When the cleavage of the Ge–Si bond by aqueous HF2⁻ in the Ge(SiH3)F2-SiH3 cluster model of SiGe (plus 3 explicit H2O, etchant conc. 1 M, proceeding associatively on a path other than the lowest found) is calculated with r2SCAN-D4/SMD//B3LYP-D4 (remark: this method missed its lab check; ωB97M-V's barriers for Ge and SiGe are far above those from measured etch rates), the ΔG‡ at 25 °C (maximum rise in G from the reactants or any prior minimum) is 127.7 kJ/mol.
When the aqueous cleavage of the Si-H bond of Si-H at a corner of a ten-atom cage cut from silicon and capped with H, as on a (111) face (a cluster model of silicon) by HF2⁻ (associative pathway, 3 additional explicit waters, etchant concentration 1 mol/L) is calculated with r2SCAN-D4/SMD//B3LYP-D4 (remark: this method missed its lab check), the ΔG‡ at 25 °C (maximum rise in G from the reactants or any prior minimum) is 107.8 kJ/mol and the log10(k_Eyring/s⁻¹) per bond at 25 °C with 1 mol/L etchant is -6.1.
We ran r2SCAN-D4/SMD//B3LYP-D4 on the aqueous cleavage of the Ge-H bond of GeH2(GeH3)-H (a cluster model of germanium) by HF (3 further explicit waters, etchant at 1 mol/L, direct path with no adduct) (remark: this method missed its lab check; ωB97M-V's barriers for Ge and SiGe are far above those from measured etch rates) and found that its ΔG‡ at 25 °C (maximum rise in G from the reactants or any prior minimum) is 128.8 kJ/mol and its log10(k_Eyring/s⁻¹) per bond at 25 °C with 1 mol/L etchant is -9.8.
We ran ωB97M-V/SMD//B3LYP-D4 on the aqueous cleavage of the Si-O bond of Si(OH)3-OSi(OH)3 (a cluster model of SiO2) by water (helped by acetic acid) (plus 3 explicit H2O, etchant conc. 1 M, proceeding associatively on a path other than the lowest found) (remark: this method missed its lab check) and found that its ΔG‡ at 25 °C (maximum rise in G from the reactants or any prior minimum) is 84.6 kJ/mol.
We ran ωB97M-V/SMD//B3LYP-D4 on OH⁻-induced rupture of the Si–C bond of Si(CH2SiH3)2(OH)-CH2SiH3 (a molecular model of SiC or SiCO) in aqueous media (associative pathway, 3 additional explicit waters, etchant concentration 1 mol/L) (remark: this method missed its lab check) and found that its ΔG‡ at 25 °C (maximum rise in G from the reactants or any prior minimum) is 118.5 kJ/mol, its log10(k_Eyring/s⁻¹) per bond at 25 °C with 1 mol/L etchant is -8.0 and its log_10 of the second-order transition-state theory rate constant per bond in M⁻¹ s⁻¹ (25 °C, dilute limit) is -7.4.
We ran ωB97M-V/C-PCM//B3LYP-D4 on the aqueous cleavage of the B-O bond of [B(OH)F2-OSiH3]⁻ (a cluster model of borosilicate glass) by water (3 further explicit waters, in pure water, dissociative path) (remark: this method missed its lab check; rough, as its top isn't a saddle) and found that its ΔG‡ at 25 °C (maximum rise in G from the reactants or any prior minimum) is 104.8 kJ/mol and its log10 k (Eyring, per bond, k in s⁻¹, 25 °C, pure water) is -5.6.
We ran LC-ωPBE-D3(BJ)/SMD//B3LYP-D4 on the aqueous cleavage of the Si-Si bond of SiH2-SiH2 in the ring SiH2(SiH2)4 (a cluster model of amorphous silicon) by F⁻ (associative pathway, 3 additional explicit waters, etchant concentration 1 mol/L) (remark: this method missed its lab check) and found that its ΔG‡ at 25 °C (maximum rise in G from the reactants or any prior minimum) is 99.0 kJ/mol and its log10(k_Eyring/s⁻¹) per bond at 25 °C with 1 mol/L etchant is -4.6.
We ran ωB97M-V/C-PCM//B3LYP-D4 on the aqueous cleavage of the Si-O bond of Si(OSiH3)F2-OSiH3 (a cluster model of SiO2) by HF with acetic acid (3 further explicit waters, etchant at 1 mol/L, its parts already together, an alternative to the lowest path found, associative path) (remark: this method missed its lab check) and found that its ΔG‡ at 25 °C (maximum rise in G from the reactants or any prior minimum) is 56.2 kJ/mol.
We ran ωB97M-V/C-PCM//B3LYP-D4 on aqueous-phase Si-N cleavage by HF + AcOH in SiF3-NHSiH3 (SiN cluster model) (3 more waters included explicitly, 1 mol dm⁻³ etchant with its components already associated, proceeds associatively) (remark: this method missed its lab check; ωB97M-V's Si-N barriers are far below those from measured etch rates) and found that its ΔG‡ at 25 °C (maximum rise in G from the reactants or any prior minimum) is 47.1 kJ/mol and its log10 of the reaction rate per bond in 1/s from the Eyring equation at 25 °C with the preassociated etchant complex at 1 M is 4.5.
When hydrolytic cleavage of the germanium–silicon bond of the SiGe model compound GeH2(SiH3)-SiH3 facilitated by aqueous H3PO4 (3 additional explicit water molecules, 1 M etchant, direct pathway without adduct formation) is calculated with r2SCAN-D4/SMD//B3LYP-D4 (remark: this method missed its lab check; ωB97M-V's barriers for Ge and SiGe are far above those from measured etch rates), the ΔG‡ at 25 °C (maximum rise in G from the reactants or any prior minimum) is 195.4 kJ/mol and the log10(k_Eyring/s⁻¹) per bond at 25 °C with 1 mol/L etchant is -21.4.
We ran ωB97M-V/C-PCM//B3LYP-D4 on the aqueous cleavage of the Ge-O bond of Ge(OH)3-OSiH3 (a cluster model of SiGe's oxide) by HBr (3 further explicit waters, etchant at 1 mol/L, its parts already together, associative path) (remark: this method missed its lab check) and found that its ΔG‡ at 25 °C (maximum rise in G from the reactants or any prior minimum) is 39.0 kJ/mol and its log10 of the reaction rate per bond in 1/s from the Eyring equation at 25 °C with the preassociated etchant complex at 1 M is 6.0.
When the hydrolytic scission of the Si–N linkage of SiF3-N(SiH3)2, a molecular model of silicon nitride, facilitated by 1,2-diaminoethane in aqueous medium (associative pathway, 3 additional explicit waters, etchant concentration 1 mol/L) is calculated with ωB97M-V/SMD//B3LYP-D4 (remark: this method missed its lab check; ωB97M-V's Si-N barriers are far below those from measured etch rates), the ΔG‡ at 25 °C (maximum rise in G from the reactants or any prior minimum) is 46.9 kJ/mol and the log10(k_Eyring/s⁻¹) per bond at 25 °C with 1 mol/L etchant is 4.6.
We ran r2SCAN-D4/SMD//B3LYP-D4 on the aqueous cleavage of the Y-O bond of Y(OH)F(H2O)-OY(OH)2(H2O) (a cluster model of Y2O3) by HF (3 further explicit waters, etchant at 1 mol/L, an alternative to the lowest path found, a path on which the metal first binds the new group) (remark: this method missed its lab check; the metal has fewer neighbors than in many solids, so may react far more easily than its film; the metal may hold too few waters; ωB97M-V's barriers on metals are below measured ones; forms with a further bridge, which can be much lower, were left out) and found that its ΔG‡ at 25 °C (maximum rise in G from the reactants or any prior minimum) is 46.4 kJ/mol.
When the aqueous oxidation of the Si-H bond of Si(OSiH3)(SiH3)2-H (a cluster model of silicon's native oxide) by H2O2 (multistep oxidation in 1 M etchant with 3 extra explicit solvent waters) is calculated with ωB97M-V/C-PCM//B3LYP-D4 (remark: this method missed its lab check), the ΔG‡ at 25 °C (maximum rise in G from the reactants or any prior minimum) is 136.0 kJ/mol and the log10(k_Eyring/s⁻¹) per bond at 25 °C with 1 mol/L etchant is -11.0.
We ran ωB97M-V/SMD//B3LYP-D4 on the aqueous cleavage of the Hf-O bond of Hf(OH)3-OY(OH)2(H2O) (a cluster model of doped or mixed HfO2) by F⁻ (3 further explicit waters, etchant at 1 mol/L, a path on which the metal first binds the new group) (remark: this method missed its lab check; the metal has fewer neighbors than in many solids, so may react far more easily than its film; the metal may hold too few waters; ωB97M-V's barriers on metals are below measured ones; forms with a further bridge, which can be much lower, were left out) and found that its ΔG‡ at 25 °C (maximum rise in G from the reactants or any prior minimum) is 58.5 kJ/mol and its log10(k_Eyring/s⁻¹) per bond at 25 °C with 1 mol/L etchant is 2.6.
When the cleavage of the Si(OH)-Si backbond by OH⁻ in water at a corner of the H-capped Si10 cage model of Si(111) (3 additional explicit water molecules, 1 M etchant, direct pathway without adduct formation) is calculated with ωB97M-V/SMD//B3LYP-D4 (remark: this method missed its lab check; a lower path may exist), the ΔG‡ at 25 °C (maximum rise in G from the reactants or any prior minimum) is 80.5 kJ/mol, the log10(k_Eyring/s⁻¹) per bond at 25 °C with 1 mol/L etchant is -1.3 and the log_10 of the second-order transition-state theory rate constant per bond in M⁻¹ s⁻¹ (25 °C, dilute limit) is 1.9.
When the attack by the O atom of aqueous NH2OH on SiO2 (modeled by the Si(OSiH3)F2-OSiH3 cluster) with rupture of the Si–O bond (associative pathway, 3 additional explicit waters, etchant concentration 1 mol/L) is calculated with LC-ωPBE-D3(BJ)/SMD//B3LYP-D4 (remark: this method missed its lab check), the Δ‡G at 25 °C (greatest increase from the reactants or any preceding local minimum, counting those off the path) is 46.5 kJ/mol and the log10(k_Eyring/s⁻¹) per bond at 25 °C with 1 mol/L etchant is 4.7.
When the cleavage of the Si–O bond by aqueous HF2⁻ in the Si(OSiH3)2(OH)-OSiH3 cluster model of SiO2 (associative pathway, 3 additional explicit waters, etchant concentration 1 mol/L) is calculated with ωB97M-V/C-PCM//B3LYP-D4 (remark: this method missed its lab check), the ΔG‡ at 25 °C (maximum rise in G from the reactants or any prior minimum) is 48.1 kJ/mol and the log10(k_Eyring/s⁻¹) per bond at 25 °C with 1 mol/L etchant is 4.4.
When the reaction Si(OH)3-OSi(OH)3 + HF + H3PO4 (aq, Si-O cleavage, SiO2 cluster model) (3 more waters included explicitly, 1 mol dm⁻³ etchant with its components already associated, proceeds associatively) is calculated with ωB97M-V/C-PCM//B3LYP-D4 (remark: this method missed its lab check), the ΔG‡ at 25 °C (maximum rise in G from the reactants or any prior minimum) is 64.8 kJ/mol and the log10 of the reaction rate per bond in 1/s from the Eyring equation at 25 °C with the preassociated etchant complex at 1 M is 1.4.
We ran ωB97M-V/C-PCM//B3LYP-D4 on the aqueous oxidation of the Si-Si bond of SiH(OH)-SiH2 in the ring SiH(OH)(SiH2)4 (a cluster model of amorphous silicon) by HO2⁻ (multistep oxidation in 1 M etchant with 3 extra explicit solvent waters) (remark: this method missed its lab check) and found that its ΔG‡ at 25 °C (maximum rise in G from the reactants or any prior minimum) is 25.2 kJ/mol and its log10(k_Eyring/s⁻¹) per bond at 25 °C with 1 mol/L etchant is 8.4.
When the reaction of liquid water with Si(GeH3)2(SiH3)-H (a cluster model of SiGe) that breaks the Si-H bond (pure water, 3 explicit water molecules added, via the associative pathway) is calculated with ωB97M-V/SMD//B3LYP-D4 (remark: this method missed its lab check), the ΔG‡ at 25 °C (maximum rise in G from the reactants or any prior minimum) is 142.0 kJ/mol and the log10 k (Eyring, per bond, k in s⁻¹, 25 °C, pure water) is -12.1.
We ran ωB97M-V/SMD//B3LYP-D4 on the Si–O bond-breaking reaction of the SiO2 model cluster Si(OSiH3)F2-OSiH3 with HO2⁻ (O–O bond retained) in water (plus 3 explicit H2O, etchant conc. 1 M, proceeding associatively on a path other than the lowest found) (remark: this method missed its lab check; rough, as a constrained structure stands in for a saddle) and found that its ΔG‡ at 25 °C (maximum rise in G from the reactants or any prior minimum) is 74.1 kJ/mol.
We ran PBE0-D3(BJ)/SMD//B3LYP-D4 on Si–O bond cleavage in SiF3-OAs(OH)2 (a cluster model of As-doped oxide) by HF2⁻ in aqueous solution (plus 3 explicit H2O, etchant conc. 1 M, proceeding associatively on a path other than the lowest found) (remark: this method missed its lab check) and found that its ΔG‡ at 25 °C (maximum rise in G from the reactants or any prior minimum) is 31.9 kJ/mol.
We ran PBE0-D3(BJ)/SMD//B3LYP-D4 on aqueous Si–N cleavage in a silicon nitride cluster model (ring Si(OH)2NH(SiH2NH), site Si(OH)2-NH, etchant H3PO4) (associative pathway, 3 additional explicit waters, etchant concentration 1 mol/L) (remark: this method missed its lab check; rough, as its top isn't a saddle; ωB97M-V's Si-N barriers are far below those from measured etch rates) and found that its ΔG‡ at 25 °C (maximum rise in G from the reactants or any prior minimum) is 8.7 kJ/mol and its log10(k_Eyring/s⁻¹) per bond at 25 °C with 1 mol/L etchant is 11.3.
We ran r2SCAN-D4/SMD//B3LYP-D4 on the Hf(OH)3-OHf(OH)3 + 2 HF reaction (aqueous, Hf-O cleavage, HfO2 cluster model) (extra explicit H2O: 3, etchant: 1 mol/L, preassociated, pathway: metal binds incoming ligand first) (remark: this method missed its lab check; the metal has fewer neighbors than in many solids, so may react far more easily than its film; the metal may hold too few waters; ωB97M-V's barriers on metals are below measured ones; forms with a further bridge, which can be much lower, were left out) and found that its ΔG‡ at 25 °C (maximum rise in G from the reactants or any prior minimum) is 53.5 kJ/mol and its log10 of the reaction rate per bond in 1/s from the Eyring equation at 25 °C with the preassociated etchant complex at 1 M is 3.4.
We ran r2SCAN-D4/SMD//B3LYP-D4 on the Si-Si bond-breaking attack of OH⁻(aq) on the SiH2(OH)-SiH3 cluster model of silicon (associative pathway, 3 additional explicit waters, etchant concentration 1 mol/L) (remark: this method missed its lab check) and found that its ΔG‡ at 25 °C (maximum rise in G from the reactants or any prior minimum) is 50.1 kJ/mol and its log10(k_Eyring/s⁻¹) per bond at 25 °C with 1 mol/L etchant is 4.0.
When the aqueous cleavage of the Si-O bond of Si(OSi(OH)3)F2-OSi(OH)3 (a cluster model of SiO2) by OH⁻ (associative pathway, 3 additional explicit waters, etchant concentration 1 mol/L) is calculated with ωB97M-V/C-PCM//B3LYP-D4 (remark: this method missed its lab check), the ΔG‡ at 25 °C (maximum rise in G from the reactants or any prior minimum) is 47.6 kJ/mol and the log10(k_Eyring/s⁻¹) per bond at 25 °C with 1 mol/L etchant is 4.5.
When aqueous Si-Si bond oxidation by H2O2 with added NH3 in the SiH2(SiH3)-SiH3 cluster used to model silicon (3 further explicit waters, etchant at 1 mol/L, its parts already together, an alternative to the lowest path found, one-step oxidation) is calculated with DLPNO-CCSD(T)/CBS//B3LYP-D4 plus ωB97M-V/SMD solvation (remark: this method missed its lab check), the ΔG‡ at 25 °C (maximum rise in G from the reactants or any prior minimum) is 83.2 kJ/mol.
We ran LC-ωPBE-D3(BJ)/SMD//B3LYP-D4 on the cleavage of the Si–O bond by aqueous F⁻ in the Si(OH)2F-OSi(OH)3 cluster model of SiO2 (associative pathway, 3 additional explicit waters, etchant concentration 1 mol/L) (remark: this method missed its lab check) and found that its ΔG‡ at 25 °C (maximum rise in G from the reactants or any prior minimum) is 67.1 kJ/mol and its log10(k_Eyring/s⁻¹) per bond at 25 °C with 1 mol/L etchant is 1.0.
When the aqueous cleavage of the Si-Si bond of SiF-Si at a corner of a ten-atom cage cut from silicon and capped with H, as on a (111) face (a cluster model of silicon) by water (pure water, 3 explicit water molecules added, via the associative pathway) is calculated with r2SCAN-D4/SMD//B3LYP-D4 (remark: this method missed its lab check; a lower path may exist), the ΔG‡ at 25 °C (maximum rise in G from the reactants or any prior minimum) is 101.9 kJ/mol and the log10 k (Eyring, per bond, k in s⁻¹, 25 °C, pure water) is -5.1.
When the aqueous cleavage of the Ge-O bond of GeF3-OSiH3 (a cluster model of SiGe's oxide) by F⁻ (3 further explicit waters, etchant at 1 mol/L, associative path) is calculated with LC-ωPBE-D3(BJ)/SMD//B3LYP-D4 (remark: this method missed its lab check), the ΔG‡ at 25 °C (maximum rise in G from the reactants or any prior minimum) is 42.5 kJ/mol and the log10(k_Eyring/s⁻¹) per bond at 25 °C with 1 mol/L etchant is 5.3.
When the aqueous cleavage of the Si-H bond of Si(SiH3)(NH2)(OH)-H (a cluster model of silicon with nitrogen) by HF2⁻ (plus 3 explicit H2O, etchant conc. 1 M, proceeding associatively on a path other than the lowest found) is calculated with LC-ωPBE-D3(BJ)/SMD//B3LYP-D4 (remark: this method missed its lab check), the ΔG‡ at 25 °C (maximum rise in G from the reactants or any prior minimum) is 78.0 kJ/mol.